First-principles data

the reaction CHCHCHCHCC* → CHCCHCHCC* + H* on Mo(110) by optB88-vdW//rev-vdW-DF2 (remark: not checked against measurements) → reaction energy for separately adsorbed reactants and products -0.93 eV
OH-terminated α-cristobalite SiO2(101) bearing 4.9 single Si–OH groups per square nanometer, O atom (in C9H17HfN2O3; bonded to O and C; accepting an H bond from O) of the adsorbed product of the step O-Hf(C5H5)(NMe2)2* + O3 → O-Hf(NMe2)2(C5H5O3)* (earlier: HfCp(NMe2)3 binds at O-H and loses NMe2 as HNMe2), coverage 0.61 per nm² by HSE06 ΔSCF on r2SCAN+rVV10 geometries (remark: its lab check passed, but had no case like this; the product may have lower forms; less sure, as electrons probably drifted into a level that the hole pulls down) → O 1s binding energy (referenced to the vacuum level of the adsorbate-free surface, calibrated to one measured line) 539.32 eV, O 1s core-level shift with respect to the substrate line 1.37 eV
amorphous oxide with a metal composition of In:Ga:Zn = 2:1:2, O atom (neighbours Ga at 1.83 Å (which has 5 O), Zn at 1.88 Å (4 O), In at 2.12 Å (6 O); 2.44 Å from the defect) at interstitial H (charge 0; as H on metal; nearest metals Zn at 1.7 Å, Zn at 2.0 Å, In at 3.1 Å, Ga at 3.1 Å and Zn at 3.3 Å) by DFT-r2SCAN (remark: a learned potential made the glass; the structure isn't a minimum in HSE06; this form is never the stable one in HSE06) → isotropic hyperfine interaction constant of the ¹⁷O nucleus -44.0 MHz, ¹⁷O hyperfine principal value (smallest in magnitude) -16.0 MHz, principal value of A(¹⁷O) with the second-largest magnitude -16.0 MHz, largest-magnitude principal value of the ¹⁷O hyperfine tensor -100 MHz
SiCl2OC(CH3)(CHC(CH3)(O)) adsorbed on Ru/Si-terminated CsCl-type RuSi(110) by rev-vdW-DF2 (remark: this method missed its lab check) → formation energy relative to CH4(g), H2O(g), SiH4(g), HCl(g) and H2(g) 1.15 eV
amorphous oxide with a metal composition of In:Ga:Zn = 1:2:1, O atom (bonded to 2 Ga and 1 Zn at 1.79 to 2.01 Å), defect-free, quenched sample 3 by DFT-r2SCAN (remark: such values missed their lab check; a learned potential made the glass) → electric quadrupole coupling constant C_Q of the O-17 nucleus 4.98 MHz, asymmetry ηQ of the quadrupole coupling tensor 0.65
substitutional F on the O site in amorphous In-Zn-O (In:Zn = 1:2), at an O site originally bonded to Zn at 1.99 Å, In at 2.17 Å, In at 2.19 Å, In at 2.35 Å by DFT-HSE06 (remark: a learned potential made the glass; not checked against measurements; one site in one model) → reaction energy for filling the oxygen vacancy with ½F2 (charge state 0 → +1, Fermi level at the CBM, negative if favorable) -5.36 eV, reaction energy for filling the oxygen vacancy with ½F2 (charge state +2 → +1, Fermi level at the CBM, negative if favorable) -4.34 eV
NiAl(110) / TaN(0001) (WC type, Ta-terminated) coincidence interface containing interstitial N, one solute atom per 1.51 nm², matched at 13:20 surface cells, rotated by 16.1°, TaN strained by 1.5% and -0.6% by DFT-r2SCAN (remark: not checked against measurements; an idealized interface, with no sites tried inside the TaN; the host has moments that may be an artifact; the conductor would break within itself first) → fracture-surface segregation energy of an interstitial solute relative to bulk NiAl, solute on the TaN side (negative if bound) -4.35 eV
polar orthorhombic (Pca21) HfO2 with Si on 3.12% of the cation sites and Sn on 3.12% of the cation sites, stress-free, one quasi-random Hf30SiSnO64 cell by DFT-HSE06 (remark: not checked against measurements) → VRH bulk modulus 177 GPa, arithmetic mean of the Voigt and Reuss shear moduli 99 GPa
the reaction CHNH* → CH* + NH* on Si-terminated MnP-type RhSi(011) (axes b < a < c) by harmonic transition-state theory on RPBE//rev-vdW-DF2 → log10 of the forward rate constant in s⁻¹ at 200 °C -6.0, log10 of the forward rate constant in s⁻¹ at 300 °C -2.6, log10 of the forward rate constant in s⁻¹ at 400 °C -0.3, base-10 logarithm of the per-site reverse rate constant in s⁻¹ at 300 °C and unit coverages 8.1
InGaZnO4 in a low-density amorphous state at 5.24 g/cm³, O atom (bonded to 1 Ga and 3 Zn; 3.41 Å from the defect) at an O vacancy (charge +2; the missing O was bonded to 1 In, 1 Ga and 1 Zn; nearest metals In at 2.3 Å, Zn at 2.4 Å, Ga at 2.8 Å, In at 3.1 Å and Ga at 3.4 Å) by HSE06 on r2SCAN geometries (remark: such values missed their lab check; a learned potential made the glass) → electric quadrupole coupling constant C_Q of the O-17 nucleus 2.27 MHz
gaseous RuBr by ωB97M-V//PBE0-D3(BJ) (remark: spin-orbit coupling is treated only roughly) → EBS(MS = 1/2) − E(S = 3/2) 63.0 kJ/mol
electron-attachment-induced cleavage of vapor-phase SnS2 into neutral SnS and the atomic sulfur anion by r2SCAN-D4//ωB97X-D3(BJ) (remark: not checked against measurements) → thermodynamic threshold energy at 0 K 0.38 eV
gas-phase reaction between ZrCl4 and SiH3 yielding ZrCl3 and SiH3Cl by abstraction by transition-state theory with Eckart tunneling on PW6B95-D3(BJ)//ωB97X-D3(BJ) (remark: not checked against measurements) → decadic logarithm of the reaction rate constant in cm³ per molecule per second at 100 °C in the high-pressure limit -13.8, decadic logarithm of the reaction rate constant in cm³ per molecule per second at 200 °C in the high-pressure limit -13.5, decadic logarithm of the reaction rate constant in cm³ per molecule per second at 300 °C in the high-pressure limit -13.3, decadic logarithm of the reaction rate constant in cm³ per molecule per second at 400 °C in the high-pressure limit -13.1
Sr2Cu2O5 (Pbam), r2SCAN structure, axes c < a < b by r2SCAN + SOC (remark: it has a gap, or nearly one, in some functional, so may be no metal) → vF (Fermi-surface average) 2.46 ×10⁵ m/s
platinum (111) substrate carrying an adsorbed layer of atomic hydrogen, 1.29 nm² cell by rev-vdW-DF2 → work function at an adsorbate density of 0.8 nm⁻² 5.93 eV, mean net charge per adsorbate from Bader analysis, coverage 0.8 per nm² -0.05 e, work function at an adsorbate density of 2.3 nm⁻² 5.89 eV, mean net charge per adsorbate from Bader analysis, coverage 2.3 per nm² -0.05 e, work function at an adsorbate density of 4.7 nm⁻² 5.81 eV, mean net charge per adsorbate from Bader analysis, coverage 4.7 per nm² -0.04 e
second intermediate in the aqueous cleavage of the Si-B bond of Si(OH)3-BH3⁻ (a cluster model of boron-doped silicon) by water, 3 further explicit waters, in pure water, direct path with no adduct; at this point: with the bond whole by ωB97M-V/SMD//B3LYP-D4 → Si-B Wiberg bond order (bond to the leaving group) 0.19, IAO partial charge of the central Si 1.84 e, leaving B atom charge (IAO) -0.34 e
dimolybdenum nitride (I41/amd), freestanding 0.37 nm thick membrane with (101) surface orientation, made, 6 atomic layers, both faces Mo-terminated and cut 0.94 Å above the next Mo/N layer, 300 K, current along [1-1-1] by PBEsol on rescaled r2SCAN geometries (remark: not checked against measurements) → width-normalised Sharvin conductance GSh/W 5.93 G₀/nm, ballistic Landauer conductance per cross-sectional area G/A 1.23 ×10¹⁵ S/m², ballistic conductance per unit area relative to bulk 1.34, σ/σ_bulk (same constant τ) 1.01, ratio of majority-spin to total ballistic conductance 50 %
organosilicate glass (SiCOH) with CH2 as a quarter of its bridges (modelled as Si32C16O48H32), one Xe atom, at one cell's lowest site, centred 3.41 Å from the nearest atom of the undisturbed glass, closest contact Xe to H 3.42 Å by rev-vdW-DF2 on r2SCAN+rVV10 geometries (remark: not checked against measurements; the glass is a bond-switching model) → insertion energy (from the gas phase, negative when bound) -0.40 eV
interstitial H at the Σ3 (111)[1-10] symmetric tilt grain boundary in CsCl-type RuAl, 1.62 solute atoms per nm² by DFT-r2SCAN (remark: not checked against measurements) → ΔE_seg, most stable site, referenced to the like site in bulk RuAl (negative for binding) -0.05 eV
Σ3 (110)/(114)[1-10] asymmetric tilt grain boundary in rock-salt ZrN by r2SCAN + Landauer transport (remark: this method missed its lab check on pure metals' clean boundaries; may not be converged) → RA 1.53 fΩ m², average electron reflection coefficient, incident from the (110) grain 63.7 %, average electron reflection coefficient, incident from the (114) grain 62.3 %, Landauer conductance per unit area 0.4125 ×10¹⁵ S/m²
Si(110) with a single hydrogen atom chemisorbed on each first-layer silicon atom, etch step (*Si)(*SiH)2SiH + HBr(g) → (*Si)(*SiH)2SiBr + H2(g) (HBr replacing H), 1.25 nm² cell by rev-vdW-DF2//r2SCAN+rVV10 (remark: not checked against measurements; includes a rearrangement after desorption) → E_des of the gaseous product -0.75 eV
aqueous equilibrium [Sc(H2O)7]³⁺ + C2H4O7P2⁴⁻ ⇌ [Sc(C2H5O7P2)(OH)(H2O)3]⁻ + 3 H2O, ligand, in any protonation state: 1-hydroxyethane-1,1-diphosphonate by ωB97M-V/SMD//B3LYP-D4 with 12 explicit outer waters (remark: this method missed its lab check; the method's mean absolute error on like measurements is 1.8 log units) → log10 of the stability constant at 25 °C 22.3, standard reaction Gibbs energy at 25 °C -127.4 kJ/mol
isolated system of one neutral barium atom and one neutral osmium atom, lowest electronic state found, classical scattering by the repulsive part of the potential, by centre-of-mass energy by scalar-relativistic ωB97M-V (remark: not checked against measurements) → momentum-transfer cross section at 100 eV 5.55 Å², momentum-transfer cross section at 300 eV 3.77 Å², momentum-transfer cross section at 1000 eV 2.22 Å², momentum-transfer cross section at 3000 eV 1.25 Å²
a-CaMgSi2O6, reaction Ca-O + H2O → Ca-OH + H-O of one molecule with one Ca-O bond, at one 2.45 Å bond picked for a low transition state and for a low product, with the attacked Ca bonded to 5 O, and the leaving O to 1 Si, 1 Mg and 1 Ca at angles of 98° and 137° to the bond, in the product by r2SCAN+rVV10 (remark: a learned potential made the glass; other bonds change too) → net charge on the attacked Ca by Bader partitioning 1.62 e, partial charge (Bader) on the leaving O -1.52 e, atoms-in-molecules (AIM) net charge of the molecule's oxygen -1.44 e, transferred-H Bader charge 0.68 e